Computed values

We ran PBEsol, at the ground state's structure on LaYF6 in P-6 and found that its estimated depth of the Ce³⁺ 5d level below the conduction band edge is 0.81 eV.